Calculated properties

According to DFT-HSE06, FeCo₃Pt [P2₁/m] (remark: doubtful: it includes the strain energy of another functional's geometry) has a formation enthalpy of -0.24 eV per atom.
At the SevenNet-0+D3(BJ) (machine-learned potential) level, CuAgBiO₃ [Pc] shows a formation enthalpy of -0.69 eV per atom.
At the SevenNet-l3i5 (machine-learned potential) level, CaGa₂Sb [P4/mmm] shows a formation enthalpy of -0.40 eV per atom.
At the BEEF-vdW level, Fe₄Co₂PtNi₃ [Amm2] (remark: doubtful: it includes the strain energy of another functional's geometry) shows a formation enthalpy of -0.06 eV per atom.